Computed values

Calculations on ordered In0.625Ga0.375 in Cmmm, orthorhombic with r2SCAN meta-GGA yield a mean Bader basin volume (In) of 25.5 Å³ and a mean Bader basin volume (Ga) of 19.2 Å³.
Calculations on SrMnO2Br in Cmcm, orthorhombic with r²SCAN+U yield a net magnetic moment of 0.0 μB per atom.
With r²SCAN+U, we obtain for Li5CrBr8 in Cmmm a nearest neighbours (Cr–Br) of 2.53 Å and a nearest neighbours (Li–Br) of 2.65 Å.
Calculations on Ag9InAl2 in P4/mmm, tetragonal with r2SCAN meta-GGA yield a mean Bader charge (Ag) of -0.27 e, a mean Bader charge (In) of 0.44 e and a mean Bader charge (Al) of 1.01 e.